Ba2 Br2 O2 Zn1 (space group No. 12) was studied in MACE-MPA-0 (machine-learned potential), where its lowest zone-center optical phonon frequency (negative if imaginary) equals 37.96 cm-1.
Cd1 In1 Sc1 Se3 (space group No. 63) (in the ScInZnSe3 lattice) was studied in DFT-r2SCAN, where its ε_∞ (isotropic average) equals 10.12 and its direction-averaged n(0) equals 3.181.
Within DFT-r2SCAN, Ag1 Ba1 Bi1 S3 (space group No. 11) (remark: without LO-TO splitting) is found to have a top zone-centre optical mode of 261 cm-1.
Within DFT (LDA), Ba1 O6 Pd2 Ra3 (space group No. 5) (remark: doubtful: it includes the strain energy of another functional's geometry) is found to have a formation enthalpy of -2.21 eV atom⁻¹.
Au2ZnSiTe4 (space group I-42m) was studied in DFT-HSE06, where its theoretical electronic band gap equals 0.29 eV.
Within MGGAC, Ag3 As1 Se4 (space group No. 215) ((111) in-plane biaxial strain of -1.6%) is found to have a mean density of states in a window of roughly ±0.2 eV centred on E_F of 0.297 states/eV per atom.
Within DD-RSH-CAM, F6 Ta1 Tl1 (space group No. 166) is found to have a theoretical electronic band gap of 9.11 eV.
Within DFT (LDA), FeB2 (space group Pnma) (at 5 GPa) is found to have a theoretical minimum direct energy gap of 0.597 eV.
Mg2 Se1 Te1 (space group No. 123) was studied in HISS+SOC, where its theoretical minimum direct energy gap equals 1.795 eV.
MgRhPdGa (space group F-43m) was studied in r2SCAN+SOC, where its volume equals 14.3 Å³/atom.
Na3TeF (space group Pm-3m) was studied in DFT-r2SCAN, where its lowest zone-center optical phonon frequency (negative if imaginary) equals 112.7 cm-1, its ε_∞ (isotropic average) equals 3.698, its direction-averaged n(0) equals 1.923 and its birefringence n_∥ − n_⊥ relative to the optic axis equals 0.000.
Within DFT-PBEsol, Ag1 Cd1 I3 (space group No. 12) is found to have a G_VRH of 5.66 GPa, an aggregate Young's modulus Y (VRH) of 15.06 GPa, a max. Γ phonon freq. (computed cell) of 152.1 cm-1, a Voigt-Reuss-Hill Poisson ratio ν_VRH of 0.331, a longitudinal sound speed in the polycrystalline material of 1.968 km/s and a transverse wave speed c_T in a polycrystalline solid of 0.989 km/s.